Simulation summary

At the non-spin-polarized r2SCAN+rVV10//rev-vdW-DF2 in VASP level, cyclo[CH2CH2CH2CH2CH2CH2]* → cyclo[CH2CH2CH2CH2CH2CH]* + H* on Mo(110) (remark: the same calculation in rev-vdW-DF2 missed its lab check; these minima needn't be the lowest) shows an activation barrier of the forward step, referenced to the local minimum just before the saddle point of 0.691 eV and a reverse barrier height measured from the first local minimum past the saddle point of 1.072 eV.
According to PBEsol on r2SCAN geometries, the (0001) lamella of four cubic-stacked layers in hexagonal CdSe (P6_3mc) (both interfaces combined) has an electron potential energy discontinuity at the fault, positive if higher on the cation-face side of -0.088 eV.
At the RPBE//rev-vdW-DF2 level, the reaction PhEt* → cyclo[C(CH2CH2)CHCHCHCHCH]* + H* on Ru(10-15) (PhEt: ethylbenzene) (remark: not checked against measurements) shows a ΔE_rxn (species adsorbed separately) of -0.30 eV.
According to HSE06, F on O's site in amorphous In-Ga oxide (In:Ga = 3:1) (at an O site originally bonded to Ga at 1.84 Å, Ga at 1.88 Å, In at 2.18 Å) (remark: a learned potential made the glass; not checked against measurements; one site in one model) has a V_O filling energy per ½F2 (charge 0 vacant, +1 occupied, ε_F at the CBM, negative if energy is released) of -4.47 eV and a V_O filling energy per ½F2 (charge +2 vacant, +1 occupied, ε_F at the CBM, negative if energy is released) of -4.24 eV.
At the HSE06 (relaxed in HSE06) + transition-state theory with r2SCAN prefactors level, hydrogen interstitial defect in amorphous In-Ga-Zn oxide of metal composition In:Ga:Zn = 4:1:1 (174-atom supercell, sample 5) (remark: a learned potential made the glass; the activation energy is too high, to judge by measurements) shows an Arrhenius activation energy of the defect diffusivity (q = +1, 100–400 °C) of 1.30 eV and a log10 D_0 (cm²/s), q = +1, 100–400 °C of -2.2.
At the RPBE ΔSCF on r2SCAN+rVV10 geometries level, an N atom (in C2H6N; bonded to 2 C, and to 2 Rh of the surface) of the adsorbed product of the step Hf(NMe2)4 → Hf(NMe2)3* + NMe2* on adsorbate-free Rh (111) facet (1.01 nm⁻² coverage) (remark: not checked against measurements; the product may have lower forms) shows a ΔBE(N 1s) vs. N bonded to 2 C and Hf in Hf(NMe2)4(g) after adding Φ of the adsorbate-free surface of 0.55 eV.
According to ωB97X-D3(BJ), gaseous Ir(CO)(PF3)⁻ (singlet, anion of: carbonyl(trifluorophosphine)iridium) has an internuclear separation R(Ir–C) of 1.829 Å, an internuclear separation R(Ir–P) of 2.089 Å and a θ(C–Ir–P) of 124 degrees.
According to harmonic transition-state theory on RPBE//rev-vdW-DF2, the bond-breaking step that turns adsorbed CH3N(C)CH2CH2N(CH2)CH3 into adsorbed CH3N(C)CH2CH2N(CH)CH3 plus hydrogen adatom on Al/Co-terminated CoAl(110) has a log10 of the forward rate coefficient in s⁻¹ at 200 °C of 11.3, a log10 of the forward rate coefficient in s⁻¹ at 300 °C of 11.6, a log10 of the forward rate coefficient in s⁻¹ at 400 °C of 11.9 and a log10 of the backward rate constant in site⁻¹ s⁻¹ at 300 °C and unit coverages of 7.2.
According to PBEsol on r2SCAN geometries, H_i at the (11-20) prismatic stacking fault (PSF) in hexagonal AlN (P6_3mc) (fault vector 1/2[1-101], defect charge q = +1) (remark: not checked against measurements) has an E_seg at the most favorable fault site, negative for attraction to the fault of -0.777 eV.
According to RPBE//rev-vdW-DF2, SiF3I adsorbed on the Si-terminated CoSi2(111) surface (remark: the same calculation in rev-vdW-DF2 missed its lab check) has a binding energy to the surface (negative if bound) of 0.15 eV and an E_form using HF, SiH4, HI and H2 gases as references of -3.83 eV.
According to PBE0-D3(BJ), gaseous TeHF has a Te-H bond distance, center to ligand of 1.663 Å, a Te-F bond distance, center to ligand of 1.909 Å, an intrinsic atomic orbital (IAO) charge of the central Te atom of 0.58 e and a q_Bader(Te), central atom of 0.89 e.
At the HSE06 on r2SCAN geometries level, an O atom (neighbours Ga at 1.85 Å (which has 4 O), Zn at 2.07 Å (5 O), In at 2.26 Å (5 O), Zn at 2.41 Å (4 O); 2.43 Å from the defect) at an O vacancy (charge +1; the missing O was bonded to 1 Ga and 2 Zn; nearest metals Zn at 1.6 Å, Ga at 1.8 Å, Zn at 2.4 Å, Zn at 2.6 Å and Ga at 2.8 Å) in amorphous phase of In-Ga-Zn-O with 1:3:6 cation stoichiometry (remark: not checked against measurements; a learned potential made the glass; this form is never the stable one in HSE06) shows an oxygen-17 isotropic hyperfine coupling (HFC) of -51.7 MHz, a ¹⁷O HFC tensor principal value of least magnitude of -37.0 MHz, an intermediate-magnitude ¹⁷O A-tensor principal component of -37.1 MHz and a largest-magnitude principal value of the ¹⁷O hyperfine tensor of -81.0 MHz.
At the rev-vdW-DF2//r2SCAN+rVV10 level, the reaction [C6H12S]H* + RuO4 → [C6H12S]ORuO2(OH)* at a full inhibitor layer of hexanethiol (bound by HexSH → C6H13S* + ½ H2; 6.1 per nm²) on bare (111) face of copper (1.48 nm² supercell) (remark: not checked against measurements; the top may be a constrained point on the way into the layer) shows an E_TS − E(separated reactants) of 1.19 eV.
According to ωB97X-D3(BJ), the product complex of the gas-phase protolysis Ir(C2H4)2Cp + HI → Ir(C2H4)2I + CpH (singlet state) has an Ir–C distance (bond broken in the reaction) of 2.16 Å, a MBO of the Ir–C bond that breaks in the reaction of 2.27, a H–I distance (bond broken in the reaction) of 2.78 Å, a MBO of the H–I bond that breaks in the reaction of 0.00, a distance between the Ir and I atoms that become bonded in the reaction of 2.69 Å and a Mayer bond order for the iridium–iodine bond established in the course of the reaction of 0.73.
At the r2SCAN-D4//ωB97X-D3(BJ) level, the gas-phase dissociation HfCpBr → HfCp + Br (remark: not checked against measurements; a ground state's spin is unsure) shows a bond dissociation energy at 0 K of 4.93 eV.
At the r2SCAN level, an In atom (bonded to 6 O; 2.95 Å from the defect) at an O vacancy holding two H (charge +2; as one H on metal and a hydroxyl; the missing O was bonded to 3 In and 1 Ga; nearest metals Ga at 1.9 Å, In at 2.3 Å, In at 2.4 Å, In at 2.6 Å and In at 3.5 Å) in InGaZnO4 in a low-density amorphous state at 5.53 g/cm³ (remark: not checked against measurements; a learned potential made the glass; includes a lasting rearrangement of the glass; without the cell's charged background, about 0.2 eV higher per unit of positive charge; with the core hole its sign may differ) shows an initial-state In 1s core-level shift (CLS) from the mean In binding energy in the defect-free film of -0.11 eV and a ΔE_B(In 1s, initial state) with respect to the same site in the defect-free cell of 0.14 eV.